At the B3LYP-D4/C-PCM level, the first transition state in the aqueous cleavage of the Sc-N bond of ScCl2(H2O)-NHSc(OH)2(H2O) (a cluster model of ScN) by HF (3 further explicit waters, etchant at 1 mol/L, a path on which the metal first binds the new group; at this point: Sc-F forms) shows a r(Sc–N_leaving) of 2.187 Å, an imag. freq. (abs. value) of 117 cm-1, a bond-forming Sc–F distance of 2.856 Å and an angle between the incoming and leaving groups at the reaction center of 75 °.